When the first intermediate in the aqueous cleavage of the Si-O bond of Si(OH)2F-OSiH3 (a cluster model of SiO2) by H2O2 (keeping its O-O bond) (3 further explicit waters, etchant at 1 mol/L, associative path; at this point: adduct) is calculated with ωB97M-V/SMD//B3LYP-D4, the Wiberg bond index (WBI) for the Si-O bond to the departing group is 0.67, the IAO charge on the central Si atom is 1.91 e and the net atomic charge of the leaving O from IAO population analysis is -1.02 e.